Calculated properties

| compound | system | functional | remark | result |
|---|---|---|---|---|
| non-crystalline In–Ga–Zn oxide with [In]:[Ga]:[Zn] = 3:2:1 | O atom (bonded to 2 In and 1 Ga; 3.29 Å from the defect) at an O vacancy holding one H (charge -1; as H on metal; the missing O was bonded to 3 In; nearest metals In at 1.9 Å, In at 2.0 Å, In at 2.4 Å, In at 3.0 Å and Ga at 3.5 Å) | HSE06 on r2SCAN geometries | such values missed their lab check; a learned potential made the glass; metals trap two of the electrons, and in HSE06 such forms are almost never as stable as charge +1 | ¹⁷O C_Q -4.65 MHz |
| amorphous Ga-Zn oxide (Ga:Zn = 1:5) | O atom (bonded to 4 Zn at 1.93 to 1.98 Å), defect-free, quenched sample 4 | HSE06 on r2SCAN geometries | such values missed their lab check; a learned potential made the glass | ¹⁷O C_Q 1.59 MHz |
| amorphous Ga-Zn oxide (Ga:Zn = 1:2) | O atom (bonded to 4 Zn; 3.13 Å from the defect) at an O vacancy (charge 0; the missing O was bonded to 2 Ga and 2 Zn; nearest metals Ga at 1.5 Å, Zn at 1.5 Å, Ga at 1.9 Å, Zn at 2.9 Å and Ga at 3.5 Å) | HSE06 on r2SCAN geometries | such values missed their lab check; a learned potential made the glass | ¹⁷O C_Q -2.59 MHz |
| amorphous InGaZnO4 | O atom (bonded to 1 In and 2 Ga; 3.30 Å from the defect) at interstitial H (charge -1; as a hydroxyl; nearest metals Ga at 2.6 Å, Ga at 2.7 Å, In at 2.9 Å, Ga at 3.0 Å and Ga at 3.4 Å) | HSE06 on r2SCAN geometries | such values missed their lab check; a learned potential made the glass; metals trap two of the electrons, and in HSE06 such forms are almost never as stable as charge +1; includes a lasting rearrangement of the glass | ¹⁷O C_Q 5.46 MHz |
| a-InZnO (In:Zn = 1:5) | O atom (bonded to 4 Zn at 1.92 to 2.16 Å), defect-free, quenched sample 3 | r²SCAN | such values missed their lab check; a learned potential made the glass | ¹⁷O C_Q 2.78 MHz; η (EFG) 0.29 |
| non-crystalline In–Ga–Zn oxide with [In]:[Ga]:[Zn] = 1:3:2 | O atom (bonded to 1 In, 1 Ga and 1 Zn; 2.52 Å from the defect) at an O vacancy with one H 2.5 Å away (charge -1; as H on metal; the missing O was bonded to 2 In, 1 Ga and 1 Zn; the metals nearest to the vacant site are In at 1.8 Å, In at 1.9 Å, Ga at 2.3 Å, Zn at 2.5 Å and Zn at 3.7 Å) | LAK on r2SCAN geometries | such values missed their lab check; a learned potential made the glass; metals trap two of the electrons, and in HSE06 such forms are almost never as stable as charge +1 | ¹⁷O C_Q 5.09 MHz |
| a-InZnO (In:Zn = 5:1) | O atom (bonded to 3 In and 1 Zn; 2.59 Å from the defect) at interstitial H (charge +1; as a hydroxyl; nearest metals In at 2.5 Å, In at 2.6 Å, In at 2.7 Å, In at 2.8 Å and In at 3.2 Å) | HSE06 on r2SCAN geometries | such values missed their lab check; a learned potential made the glass | ¹⁷O C_Q -2.23 MHz |
| a-InGaO (In:Ga = 2:1) | O atom (bonded to 3 In and 1 Ga; 3.39 Å from the defect) at an O vacancy (charge +2; the missing O was bonded to 4 In; nearest metals In at 2.1 Å, In at 2.2 Å, In at 2.4 Å, In at 2.7 Å and In at 3.2 Å) | HSE06 on r2SCAN geometries | such values missed their lab check; a learned potential made the glass | ¹⁷O C_Q 1.11 MHz |
| a-InZnO (In:Zn = 1:3) | O atom (bonded to 1 In and 3 Zn; 3.07 Å from the defect) at an O vacancy (charge 0; the missing O was bonded to 2 In and 1 Zn; nearest metals Zn at 1.2 Å, In at 1.9 Å, In at 2.1 Å, Zn at 3.2 Å and Zn at 3.4 Å) | LAK on r2SCAN geometries | such values missed their lab check; a learned potential made the glass | ¹⁷O C_Q 2.53 MHz |
| a-GaZnO (Ga:Zn = 1:1) | O atom (bonded to 2 Ga and 2 Zn; 3.09 Å from the defect) at an O vacancy (charge +2; the missing O was bonded to 2 Ga and 1 Zn; nearest metals Ga at 1.9 Å, Zn at 2.0 Å, Ga at 2.7 Å, Ga at 3.3 Å and Zn at 3.4 Å) | LAK on r2SCAN geometries | such values missed their lab check; a learned potential made the glass | ¹⁷O C_Q -2.13 MHz |
| a-InZnO (In:Zn = 2:1) | O atom (bonded to 3 In and 1 Zn at 2.06 to 2.16 Å), defect-free, quenched sample 5 | HSE06 on r2SCAN geometries | such values missed their lab check; a learned potential made the glass | ¹⁷O C_Q 2.05 MHz |
| non-crystalline In–Ga–Zn oxide with [In]:[Ga]:[Zn] = 2:3:1 | O atom (bonded to 3 Ga; 3.05 Å from the defect) at an O vacancy holding two H (charge +2; as one H on metal and a hydroxyl; the missing O was bonded to 1 In, 2 Ga and 1 Zn; nearest metals Ga at 1.8 Å, Ga at 2.3 Å, In at 2.4 Å, Zn at 2.8 Å and Ga at 3.4 Å) | HSE06 on r2SCAN geometries | such values missed their lab check; a learned potential made the glass | ¹⁷O C_Q 6.17 MHz |
| non-crystalline In–Ga–Zn oxide with [In]:[Ga]:[Zn] = 10:1:1 | O atom (bonded to 3 In; 3.97 Å from the defect) at interstitial H (charge -1; as a hydroxyl; nearest metals In at 2.6 Å, In at 2.6 Å, In at 2.7 Å, In at 2.8 Å and In at 3.1 Å) | HSE06 on r2SCAN geometries | such values missed their lab check; a learned potential made the glass; it may ionize in a larger cell; metals trap two of the electrons, and in HSE06 such forms are almost never as stable as charge +1 | ¹⁷O C_Q 5.57 MHz |
| amorphous Ga2O3 | O atom (bonded to 3 Ga; 3.71 Å from the defect) at interstitial H (charge -1; as a hydroxyl; nearest metals Ga at 2.5 Å, Ga at 2.5 Å, Ga at 2.7 Å, Ga at 3.2 Å and Ga at 3.2 Å) | LAK on r2SCAN geometries | such values missed their lab check; a learned potential made the glass; metals trap two of the electrons | ¹⁷O C_Q 5.34 MHz |
| non-crystalline In–Ga–Zn oxide with [In]:[Ga]:[Zn] = 1:3:6 | O atom (bonded to 1 In, 1 Ga and 1 Zn; 3.85 Å from the defect) at interstitial H (charge -1; as a hydroxyl; nearest metals Zn at 2.4 Å, Ga at 2.4 Å, Ga at 2.6 Å, Ga at 2.8 Å and Zn at 3.1 Å) | LAK on r2SCAN geometries | such values missed their lab check; a learned potential made the glass; metals trap two of the electrons, and in HSE06 such forms are almost never as stable as charge +1 | ¹⁷O C_Q 4.27 MHz |
| amorphous In-Ga-Zn oxide (In:Ga:Zn = 1:4:1) | O atom (bonded to 1 In and 2 Ga; 3.01 Å from the defect) at an O vacancy holding one H (charge +1; as H on metal; the missing O was bonded to 2 Ga; nearest metals Ga at 1.8 Å, Ga at 2.4 Å, Zn at 2.7 Å, Ga at 2.9 Å and Zn at 3.0 Å) | r²SCAN | such values missed their lab check; a learned potential made the glass | ¹⁷O C_Q 5.39 MHz; η (EFG) 0.52 |